Simulation summary

Sr2SiSe4 (space group P2_1/m) / HSE06 under pressure (with r2SCAN's cells and pressures) / HSE06 minimum direct gap deformation potential dE_g^dir/d ln V: -0.86 eV
chalcopyrite InAgSe2 / r2SCAN+rVV10 / K_0: 54 GPa [measured: bulk modulus 42 GPa (chalcopyrite)]
Mg5(OH)10·18H2O (space group P1) / r2SCAN+rVV10 / B: 36 GPa / G: 19 GPa / modulus of elasticity in tension: 47 GPa
LiBO2 (space group P2_1) / r2SCAN+rVV10 / total magnetic moment per atom: 0.00 μ_B/atom
Y2AuBi (space group I4/mmm) / r²SCAN / total magnetic moment per atom: 0.31 μ_B/atom
TiCrO3 (space group P-1) / r2SCAN+rVV10 / density: 4.92 g/cc / E_coh per atom: 6.28 eV atom⁻¹
WNBr3 (space group P-1) / r2SCAN+rVV10 / heat of formation: -0.57 eV atom⁻¹
Y2Te3 (space group Fddd) / HSEsol / heat of formation: -1.68 eV atom⁻¹
VMnAs (space group F-43m) / r²SCAN / density: 6.41 g/cc / E_coh per atom: 3.92 eV atom⁻¹ / N(E_F): 0.384 per eV per atom
Pb2TlNa (space group P4/mmm) / r²SCAN / V/N: 28.9 Å3/atom
Au7Fe2Rb8As2 (space group I4/mmm) / r²SCAN / density: 6.52 g/cc / E_compound − E_competing phases: 94 meV atom⁻¹ / E_coh per atom: 2.69 eV atom⁻¹ / N(E_F): 0.10 per eV per atom
OsRuK2O6 (space group Fm-3m) / r²SCAN / total magnetic moment per atom: 0.00 μ_B/atom
BiLuBa2O6 (space group R-3) / r²SCAN / total magnetic moment per atom: 0.00 μ_B/atom
BaCu2O4 (space group Fmmm) / r²SCAN / heat of formation: -1.44 eV atom⁻¹
CrFeY2O6 (space group P2_1/c) / r2SCAN+U / total magnetic moment per atom: 0.20 μ_B/atom
AlKTe2 (space group I4/mcm) / HSE / theoretical VBM–CBM gap: 2.44 eV
Pb2GaSbO6 (space group Fm-3m) / r²SCAN / heat of formation: -1.53 eV atom⁻¹
Tl2SiCl6 (space group Fm-3m) / r2SCAN+rVV10 / V/N: 24.5 Å3/atom
Cs2PtAs2 (space group Cmcm) / r2SCAN+rVV10 / theoretical VBM–CBM gap: 0.75 eV
GdAsO4 (space group Cmcm) / r2SCAN+rVV10 / G: 46 GPa / modulus of elasticity in tension: 122 GPa
NiMnO5S (space group Imma) / r²SCAN / theoretical VBM–CBM gap: 0.71 eV
Sr2TlSbO6 (space group P2_1/c) / r²SCAN / ΔE for O2 release: 2.87 eV per molecule / weight fraction released as O2 in the first step: 2.7 %
MnNa2GeO4 (space group Pc) / r2SCAN+U / heat of formation: -2.02 eV atom⁻¹
SrLaCoO4 (space group P4/nmm) / r2SCAN+U / total magnetic moment per atom: 0.00 μ_B/atom